Computed values

GGA-PBEsol predicts that Sc3Zr (Cmmm) has a Poisson's ratio (Voigt–Reuss–Hill average) of 0.299, a longitudinal acoustic velocity (polycrystalline average) of 5.045 km/s, a transverse elastic wave velocity in the polycrystal of 2.699 km/s and a Θ$_D$ (elastic) of 316.1 K. r²SCAN gives Ba$_2$GaTaO$_6$ (#225) a Poisson's ratio (Voigt–Reuss–Hill average) of 0.270, a longitudinal acoustic velocity (polycrystalline average) of 6.165 km/s, a transverse elastic wave velocity in the polycrystal of 3.461 km/s and a Θ$_D$ (elastic) of 485.9 K.